Interstitial Ag at the 30° Shockley partial in Si (space group Fd-3m) (Burgers vector 1/6⟨112⟩, line along ⟨110⟩, glide plane (111), core structure: glide set, with its core atoms paired along the line, one defect per 15.4 Å of line) was studied in dielectric-dependent r2SCAN hybrid on r2SCAN geometries (remark: the same calculation in r2SCAN missed its lab check), where its binding energy to the dislocation (positive if they attract, charge +1) equals 1.33 eV.
the silicon nitride wet-etch step in which water, aided by NH3, cleaves the Si-N bond of the model cluster SiF3-NHSiH3 in aqueous solution (plus 3 explicit H2O, etchant conc. 1 M, proceeding associatively) was studied in PBE0-D3(BJ)/SMD//B3LYP-D4 (remark: this method missed its lab check), where its Gibbs energy of the product complex relative to the separated reactants (25 °C) equals -60.4 kJ/mol.
Within rev-vdW-DF2, the reaction AlH2(Me-amd)* → AlH(Me-amd)* + H* on Al/Ir-terminated IrAl(110) (Me-amd: N,N'-dimethylacetamidinate) (remark: this method puts whole depositions too far uphill; a bond is so stretched that an adsorbate may be little more than its pieces) is found to have a reaction energy (each species adsorbed separately) of -0.15 eV.
The reaction AlMe3 → AlMe2* + Me* (AlMe3 = trimethylaluminium) at a full inhibitor layer of bis(dimethylamino)dimethylsilane (bound by SiMe2(NMe2)2 + H* → SiC4H12N* + C2H7N; 1.8 per nm²) on a-Al2O3 (7.2 OH/nm²) (1.11 nm² supercell, gas pressure 10 Pa) was studied in transition-state theory on rev-vdW-DF2//r2SCAN+rVV10 (remark: not checked against measurements; from a constrained structure, not a true saddle; one patch of a glass that a learned potential made; the slab has a lower form; the true top may be higher; with estimated vibrations), where its log10 of the rate constant of the reaction from the adsorbed state in s⁻¹ (250 °C) equals -0.9.
dissociative electron attachment to gas-phase Mo(CO)3(PH3) producing Mo(CO)2(PH3)⁻ and CO was studied in r2SCAN-D4//ωB97X-D3(BJ) (remark: not checked against measurements), where its thermochemical threshold energy at 0 K equals 1.09 eV.
Sn solute at the Σ5 (310)[001] STGB in bcc Mo (solute in place of Mo, solute density per area 1.27 nm⁻²) was studied in LAK + Landauer transport (remark: the same calculation in r2SCAN missed its lab check on pure metals' clean boundaries; may not be converged), where its specific resistance added to the clean boundary's equals 0.197 fΩ m², its specific resistance equals 0.900 fΩ m², its mean electron reflection probability equals 51.6 % and its Landauer conductance per area equals 0.5727 ×10¹⁵ S/m².
Within ωB97M-V/SMD//B3LYP-D4, the second transition state in the aqueous cleavage of the Si-N bond of Si(OH)3-NHSiH3 (a cluster model of silicon nitride) by F⁻ (1 further explicit water, etchant at 1 mol/L, associative path; at this point: H transfer) is found to have a Si-N Wiberg bond order (bond to the leaving group) of 0.47, an intrinsic atomic orbital charge on the central Si of 1.88 e and an intrinsic atomic orbital charge on the leaving N of -1.04 e.
Within ωB97M-V//PBE0-D3(BJ), the gas-phase reaction GaH2(NMe2) → GaH3 + MeN=CH2 (remark: not checked against measurements) is found to have a reaction enthalpy at 298 K of 144.2 kJ/mol, a Gibbs energy of reaction at 298 K and 1 bar of 98 kJ/mol, a Gibbs energy of reaction at 500 K and 1 bar of 67 kJ/mol and a Gibbs energy of reaction at 700 K and 1 bar of 37 kJ/mol.
Within LAK on r2SCAN geometries, an H atom (neighbours Zn at 1.60 Å (which has 3 O), In at 2.25 Å (4 O); nearest O at 2.44 and 2.56 Å) at interstitial H (charge -1; as H on metal; nearest metals Zn at 1.6 Å, In at 2.3 Å, In at 2.5 Å, Zn at 2.8 Å and In at 3.1 Å) in amorphous In-Zn oxide (In:Zn = 1:2) (remark: such values missed their lab check, which had only other elements; a learned potential made the glass; the structure isn't a minimum in HSE06; usually not the lowest form at this charge; includes a lasting rearrangement of the glass) is found to have a quadrupole coupling C_Q of ²H of 0.049 MHz and a field-gradient asymmetry η of 0.39.
the gas-phase dissociation CrBr3⁻ → CrBr2 + Br⁻ was studied in ωB97M-V//ωB97X-D3(BJ) (remark: not checked against measurements), where its dissociation energy at 0 K equals 2.88 eV.
Within HSE06 on r2SCAN geometries, an H atom (neighbours Zn at 1.67 Å (which has 3 O), Zn at 1.71 Å (3 O); nearest O at 2.78 and 2.84 Å) at an O vacancy holding one H (charge +1; as H on metal; the missing O was bonded to 1 In, 1 Ga and 2 Zn; nearest metals Zn at 2.0 Å, Zn at 2.0 Å, Ga at 2.2 Å, In at 2.9 Å and Zn at 3.1 Å) in amorphous phase of In-Ga-Zn-O with 2:1:2 cation stoichiometry (remark: such values missed their lab check, which had only other elements; a learned potential made the glass; includes a lasting rearrangement of the glass; the sign means little, as η is near 1) is found to have a quadrupole coupling C_Q of ²H of 0.045 MHz and a field-gradient asymmetry η of 0.98.
Within r²SCAN, an O atom (bonded to 2 In and 1 Ga; 3.95 Å from the defect) at an O vacancy holding one H (charge +1; as H on metal; the missing O was bonded to 2 In and 1 Ga; nearest metals In at 1.8 Å, In at 2.0 Å, Ga at 2.8 Å, In at 3.6 Å and Ga at 3.7 Å) in amorphous In-Ga oxide (In:Ga = 1:1) (remark: such values missed their lab check; a learned potential made the glass; includes a lasting rearrangement of the glass) is found to have a quadrupole coupling C_Q of ¹⁷O of 5.77 MHz and a field-gradient asymmetry η of 0.27.
Within ωB97X-D3(BJ), gaseous Sn(dmamp)⁺ (singlet, cation of: (1-dimethylamino-2-methyl-2-propoxo)tin) is found to have a Sn-O distance of 1.931 Å, a Sn-N distance of 2.298 Å and a N-Sn-O angle of 81 degrees.
Within r²SCAN, an interstitial O2 molecule in amorphous In-Ga-Zn oxide (In:Ga:Zn = 1:3:2) (next to a void, where at charge 0 it settles as molecular O2 in the triplet state, both O atoms lacking bonds to metal cations) (remark: a learned potential made the glass; not checked against measurements, and a related check on crystals missed; one site in one model) is found to have an effective correlation energy U of 0.56 eV.
The band of the skeletal bend at CH bonded to two C and Hf (the lower in wavenumber of 2 such; 2 modes per cell) at the reacting site after the step O-H* + Hf(MeCp)2Me(OMe) → O-Hf(MeCp)2(OMe)* + CH4 on α-cristobalite SiO2(101) slab bearing 4.9 single silanols (≡Si-OH) per square nanometer of surface (lateral cell size 1.6 nm²) was studied in r2SCAN+rVV10 (remark: the product may have lower forms), where its share of the named motion in the band equals 74 %.
Within PBEsol + a Boltzmann size-effect model, B20 RhSi (space group P213) (averaged over orientations, single crystal with fully diffuse surfaces) (remark: not checked against measurements; its bulk resistivity comes from a calculation that missed its lab check; leaves out conduction by topological surface states) is found to have a square-wire resistivity at 295 K (5 nm wide) of 221 μΩ cm, a square-wire resistivity at 295 K (10 nm wide) of 145 μΩ cm, a square-wire resistivity at 295 K (20 nm wide) of 104 μΩ cm and a square-wire resistivity at 295 K (50 nm wide) of 79.6 μΩ cm.
single Cr atom on suspended single-layer 1T-SnS2 with one V_S in the top face was studied in rev-vdW-DF2 on r2SCAN+rVV10 geometries (remark: the same calculation in r2SCAN+rVV10 missed its lab check; a lower state that displaces an atom of the sheet isn't counted), where its binding energy (at its deepest site, against the free atom, positive if bound) equals 4.69 eV and its energy relative to an adatom on the pristine sheet (at its deepest site) equals -1.09 eV.
Within HSE06 (partly with r2SCAN force constants) + T-matrix and Boltzmann transport, Cr on Zn's site in ZnInGaO4 (space group R3m) (ordered model, charge +2, 2 unpaired electrons, no free-carrier scattering, 1e20 defects/cm³, 300 K, relaxation-time approximation) (remark: the same calculation in r2SCAN missed its lab check on dopants that give free carriers; the defect's scattering is probably a little low; leaves out scattering by the defect's spin or reorientation; the real, disordered material conducts heat much less well) is found to have a phonon frequency (below which 50% of the heat is carried) of 1.5 THz and a phonon mean free path (below which 50% of the heat is carried) of 220 nm.
Within r2SCAN-D4//ωB97X-D3(BJ), the F-loss channel forming HCO⁻ in DEA to gaseous HCOF (remark: not checked against measurements) is found to have a thermochemical threshold energy at 0 K of 4.90 eV.
Within rev-vdW-DF2, the Si-terminated hexagonal MoSi2(10-11) surface with a layer of adsorbed N atoms (simulation cell of 1.07 nm² in the surface plane) (remark: not checked against measurements) is found to have a mean formation energy per adsorbate (0.9 per nm², against N2(g)) of -0.50 eV.
Within transition-state theory on rev-vdW-DF2//r2SCAN+rVV10, RuO4 adsorbed on a full inhibitor layer of N,N-dimethylaniline (bound by PhNMe2 → C8H10N* + ½ H2; 1.9 per nm²) on bare (0001) face of ruthenium (1.57 nm² supercell, gas pressure 10 Pa) (remark: not checked against measurements; its electronic state is in doubt; with estimated vibrations) is found to have a log10 of the equilibrium fractional coverage by the intact molecule, ignoring reactions (250 °C) of 0.0.
A Ga atom (neighbours O at 1.83, 1.96, 1.98 and 2.05 Å; H at 1.67 Å; nearest metal Zn at 2.99 Å; 1.67 Å from the defect) at an O vacancy holding one H (charge -1; as H on metal; the missing O was bonded to 3 Ga; nearest metals Ga at 1.8 Å, Ga at 2.0 Å, Ga at 2.3 Å, In at 2.8 Å and Ga at 2.9 Å) in amorphous phase of In-Ga-Zn-O with 1:4:1 cation stoichiometry was studied in LAK on r2SCAN geometries (remark: such values missed their lab check; a learned potential made the glass; metals trap two of the electrons, and in HSE06 such forms are almost never as stable as charge +1; includes a lasting rearrangement of the glass), where its quadrupole coupling C_Q of ⁷¹Ga equals -13.1 MHz and its field-gradient asymmetry η equals 0.28.
atomic B on the Pt(111) surface (2.1 B atoms/nm², most stable site) was studied in rev-vdW-DF2 (remark: this method missed its lab check on pure metals), where its adsorption energy (B taken from gaseous BH3 minus 3/2 H2, negative if exothermic) equals -1.61 eV.
aqueous [Mg(C2H3O2)(H2O)5]⁺ (octahedral, singlet, ligand bound by 1 carboxyl O; ligand, in any protonation state: acetate) was studied in B3LYP-D4/C-PCM with no outer waters, where its bond length from Mg to the ligand's carboxyl O equals 2.035 Å, its shortest bond length from Mg to water equals 2.086 Å and its longest bond length from Mg to water equals 2.111 Å.